At the vdW-DF2 level, V2MoS6 (space group C2/m) (remark: doubtful: it includes the strain energy of another functional's geometry) shows a formation enthalpy of -0.91 eV atom⁻¹.

According to GGA-PBEsol, CsRb3Pd2H4 (space group Amm2, #38) has a formation enthalpy of -0.22 eV atom⁻¹.

At the PET-MAD-S 1.6 (machine-learned potential) level, MoRh6Ga (space group P4/mmm, #123) shows a formation enthalpy of -0.33 eV atom⁻¹.

At the HSE06 level, TaNb11 (space group Immm, #71) (remark: doubtful: it includes the strain energy of another functional's geometry) shows a formation enthalpy of 0.00 eV atom⁻¹.

According to GGA-PBEsol, Ag3Pd2Sn (space group C2, #5) has a formation enthalpy of -0.18 eV atom⁻¹.

At the vdW-DF3-opt2 level, a sheet of PdNb2S4Se2 (space group C2/m, #12) (1L nanosheet) shows a formation enthalpy of -0.83 eV atom⁻¹.

At the HSE06 level, Pd6BC (space group P312) (remark: doubtful: it includes the strain energy of another functional's geometry) shows a formation enthalpy of -0.13 eV atom⁻¹.

According to PET-MAD-S 1.6 (machine-learned potential), Al3BAs2P2 (space group Cm) has a formation enthalpy of -0.43 eV atom⁻¹.

According to vdW-DF3-opt1, Na2ZnPH (space group P2_1/m, #11) (remark: doubtful: it includes the strain energy of another functional's geometry) has a formation enthalpy of -0.35 eV atom⁻¹.

In the lab, SeO2 (P42/mbc) shows a formation enthalpy of -230 kJ/mol (298 K). At the GGA-PBEsol level, SeO2 (selenium(IV) oxide) (space group P4_12_12, #92) shows a formation enthalpy of -0.71 eV atom⁻¹.

At the WC level, CdHgMg4S4Se2 (space group Pm) shows a formation enthalpy of -1.09 eV atom⁻¹.

According to LDA, NbW3C4 (space group Fmm2, #42) (remark: doubtful: it includes the strain energy of another functional's geometry) has a formation enthalpy of -0.24 eV atom⁻¹.

At the r2SCAN+D3(BJ)-ATM level, YLu2Sc3Pd6 (space group Immm, #71) shows a formation enthalpy of -0.92 eV atom⁻¹.

At the PET-MAD-S 1.6+D3(BJ) (machine-learned potential) level, LaPtI (space group P-3m1, #164) (remark: doubtful: it relaxed to a cell whose proportions differ from the given one's by over 8%) shows a formation enthalpy of -1.58 eV atom⁻¹.

According to LAK, Mo3RuGe4 (space group R3, #146) (remark: doubtful: it includes the strain energy of another functional's geometry) has a formation enthalpy of -0.06 eV atom⁻¹.

At the vdW-DF-cx level, Ti6TlSnC2 (space group Fm-3m) shows a formation enthalpy of -0.62 eV atom⁻¹.

At the r²SCAN level, Ta2CrS6 (space group P-31m, #162) (remark: doubtful: it includes the strain energy of another functional's geometry) shows a formation enthalpy of -1.10 eV atom⁻¹.

At the TPSS level, NaLiRu2O6 (space group C2) (remark: doubtful: it includes the strain energy of another functional's geometry) shows a formation enthalpy of -1.18 eV atom⁻¹.

At the SevenNet-0 (machine-learned potential) level, Ge2ZrF8 (space group C2/m, #12) (remark: doubtful: it includes the strain energy of another functional's geometry) shows a formation enthalpy of -2.77 eV atom⁻¹.

At the GGA-PBEsol level, BaCaSnAs2 (space group Cmc2_1, #36) shows a formation enthalpy of -0.88 eV atom⁻¹.

At the SevenNet-l3i5 (machine-learned potential) level, PtTeSe4 (space group C2/m, #12) (remark: doubtful: it includes the strain energy of another functional's geometry) shows a formation enthalpy of -0.15 eV atom⁻¹.

According to r²SCAN, Ag2VPO6 (space group C2/m, #12) (remark: doubtful: it includes the strain energy of another functional's geometry) has a formation enthalpy of -1.85 eV atom⁻¹.

According to OFR2, Ta3V5Mo4Os4 (space group P-43m, #215) (remark: doubtful: it includes the strain energy of another functional's geometry) has a formation enthalpy of -0.33 eV atom⁻¹.

At the r2SCAN+D3(BJ)-ATM+SOC level, Cu2HgGeSSe3 (space group Cm, #8) (remark: doubtful: it includes the strain energy of another functional's geometry) shows a formation enthalpy of -0.33 eV atom⁻¹.